Simulation summary

- encounter complex for gas-phase conversion of PtF6 and BCl3 into PtClF5 and BCl2F by ligand exchange, triplet state: PW6B95-D3(BJ)//ωB97X-D3(BJ) (remark: not checked against measurements; strong spin-orbit coupling is left out) enthalpy relative to the separated reactants at 298 K -111.5 kJ/mol
- oxygen vacancy near the Al2O3/Si(001) interface, interface 2 between the lower (001) face of Si and amorphous Al2O3, 2.3 Å into the Al2O3, 3 Al nearest neighbours: TASK (remark: one site in one model; shallow levels aren't counted; a lower structure may be missing) Fermi-level-independent charge state within the band gap of Si 2 e
- zinc-blende GaAs (F-43m), P on Ga's site, charge +2, Td symmetry, local vibrational mode: the only one, 3-fold degenerate: DFT (r2SCAN) fraction of the mode's kinetic energy localized on the defect's P atom 0.80, highest single-atom kinetic energy fraction of the mode among 4 As neighbors at 2.39 Å from the defect P atom 0.04, mode kinetic energy fraction on As at 2.39 Å from the defect P atom (2nd highest value among 4 such neighbors) 0.04, fraction of the mode's kinetic energy on an As atom 2.39 Å from the defect's P (3rd largest fraction among 4 such atoms) 0.04, weight in the mode's kinetic energy distribution (KED) of a single As at 2.39 Å from the defect P, 4th highest of 4 such atoms 0.04
- bare rutile TiO2(110), ordered monolayer of the thiol C12H10S (R-SH → RS* + H*, R = biphenyl-4-yl, H* on a surface anion), 3.49 molecules per nm², 2 per cell: rev-vdW-DF2 (remark: this kind of calculation missed its lab check; sensitive to the slab's thickness; such changes were mostly too negative) surface-dipole contribution to the work function change on coating (vacuum-level step, no band bending) -0.83 eV